DFT results

crystal	symmetry	case	method	remark	result
SrMg5	P4/mmm	Zr substituting for Sr, 1 in 9	TPSS	doubtful	mean density of states in a window of roughly ±0.4 eV centred on E_F 0.495 states/eV per atom
ordered In0.8Ga0.2Te0.6Se0.4	No. 8	-	HSE	-	mean density of states in a window of roughly ±0.4 eV centred on E_F 0.374 states/eV per atom
LaYBC2	No. 107	-	optB88-vdW	-	mean density of states in a window of roughly ±0.4 eV centred on E_F 0.302 states/eV per atom
Y2RuCoSi2	P-4m2	-	WC	-	mean density of states in a window of roughly ±0.4 eV centred on E_F 0.600 states/eV per atom
Bi2Te3-type diindium tritelluride	No. 166	indium-site gold (Au_In), doped with 25% gold	HSE06+D3(BJ)	-	mean density of states in a window of roughly ±0.4 eV centred on E_F 0.320 states/eV per atom
TiNbCN	No. 109	niobium-site tantalum (Ta_Nb), substitution level 1/8	vdW-DF3-opt1	-	mean density of states in a window of roughly ±0.4 eV centred on E_F 0.347 states/eV per atom
MnAl6	No. 63	manganese-site cadmium (Cd_Mn), substitution level 1/6	HSEsol	-	mean density of states in a window of roughly ±0.4 eV centred on E_F 0.249 states/eV per atom
Mg5Y	No. 155	-	revTPSS	-	mean density of states in a window of roughly ±0.4 eV centred on E_F 0.626 states/eV per atom
TaNb14Rh	No. 123	neutral tantalum antisite on the niobium site (Ta_Nb) (site 4 of 5), 32-atom simulation cell	r2SCAN+SOC	-	mean density of states in a window of roughly ±0.4 eV centred on E_F 1.113 states/eV per atom
Pt2Ge	No. 157	germanium-site iridium (Ir_Ge) (site 1 of 2), substitution level 1/9	GGA-PBEsol	-	mean density of states in a window of roughly ±0.4 eV centred on E_F 0.525 states/eV per atom
La3NiAl5	No. 157	-	HSE12s+SOC	-	mean density of states in a window of roughly ±0.4 eV centred on E_F 0.463 states/eV per atom
BaAuZn2Ga	I4mm	neutral Ga interstitial, 25-atom cell	WC	-	mean density of states in a window of roughly ±0.4 eV centred on E_F 0.436 states/eV per atom
Sr2Ag3ZnAl4	No. 115	aluminum-site lead (Pb_Al) (site 1 of 3), doped with 25% lead	GGA-PBEsol	-	mean density of states in a window of roughly ±0.4 eV centred on E_F 0.459 states/eV per atom
Ga3S4	No. 141	gallium-site zinc (Zn_Ga) (4-fold site), substitution level 1/12	r²SCAN	-	mean density of states in a window of roughly ±0.4 eV centred on E_F 0.219 states/eV per atom
YLuInSc3Pd6	Imm2	-	HSE	-	mean density of states in a window of roughly ±0.4 eV centred on E_F 0.458 states/eV per atom
Y3Ta6ON11	No. 8	well-separated dopants	HSE	-	mean density of states in a window of roughly ±0.4 eV centred on E_F 0.170 states/eV per atom
Pd2BiTe3	No. 164	-	HSEsol	-	mean density of states in a window of roughly ±0.4 eV centred on E_F 0.393 states/eV per atom
Mg4Rh3Ni	No. 166	magnesium-site calcium (Ca_Mg) (next to 3 Ni and 5 Rh), substitution level 1/16	rev-vdW-DF2	-	mean density of states in a window of roughly ±0.4 eV centred on E_F 0.690 states/eV per atom
Ti12Zn3Sn	No. 229	-	r²SCAN	-	mean density of states in a window of roughly ±0.4 eV centred on E_F 1.109 states/eV per atom; energy relative to the composition-weighted average of Ti3Sn and Ti3Zn in their Pm-3m forms -2.888 meV atom⁻¹
ordered YIn0.75Ga0.25Al2	No. 139	-	GGA-PBEsol	-	mean density of states in a window of roughly ±0.4 eV centred on E_F 0.354 states/eV per atom; Hill shear modulus 53.27 GPa; Young's modulus E in the Hill approximation 128.9 GPa; highest Γ-point phonon frequency of the simulation cell 281.4 cm^-1; energy relative to the composition-weighted average of YGaAl2 and YInAl2 in their P4/mmm forms 3.436 meV atom⁻¹; VRH Poisson's ratio 0.210
LaAuCu4	No. 216	-	v2-sregTM	-	mean density of states in a window of roughly ±0.4 eV centred on E_F 0.466 states/eV per atom
IrCoNi4Al6	No. 107	neutral nickel antisite on the aluminum site (Ni_Al) (next to 6 Al, 2 Co, 2 Ir and 4 Ni), 24-atom simulation cell	LDA	-	mean density of states in a window of roughly ±0.4 eV centred on E_F 0.592 states/eV per atom
Ti2Rh6B	No. 225	titanium-site zirconium (Zr_Ti), substitution level 1/8	GGA-PBEsol	-	mean density of states in a window of roughly ±0.4 eV centred on E_F 0.540 states/eV per atom
Zr3PdZn2	P4/mmm	-	r²SCAN	-	mean density of states in a window of roughly ±0.4 eV centred on E_F 0.739 states/eV per atom